Na2LiS3 [Amm2] | PET-MAD-S 1.6 (machine-learned potential) | formation energy per atom -1.03 eV/atom
In5Ga3S8 [C2] | DFT-PBEsol | formation energy per atom -0.45 eV/atom
Sr2HfZrO6 [Fm-3m] | revTPSS (remark: doubtful: it includes the strain energy of another functional's geometry) | formation energy per atom -3.35 eV/atom
ScHf2Zr [Pmm2] | PET-OMat-S (machine-learned potential) | formation energy per atom 0.00 eV/atom